Simulation summary

With HSEsol, we obtain for LaFe2Ge2 in I4/mmm (+1.6% uniaxial strain along [100]) a density of states within about 0.2 eV of the Fermi energy of 0.307 states/eV per atom, a strain energy of 2.852 meV atom⁻¹ and a uniaxial stress σ (positive in tension) of 3.650 GPa.
With r²SCAN+D3(BJ)-ATM, we obtain for Ag₂PdY₃ in P4/mmm a density of states within about 0.2 eV of the Fermi energy of 0.667 states/eV per atom.